DFT results

In2GeS4 (space group No. 12); HSE06; computed least direct gap 1.73 eV; computed band gap with spin-orbit coupling 1.15 eV
Sr(IO3)2·H2O (space group No. 15); r2SCAN; hole mass (at 5° from c) 2.0 m_e; hole mass (at 5° from the normal to the bc plane) 4.3 m_e; hole mass (along b) 7.0 m_e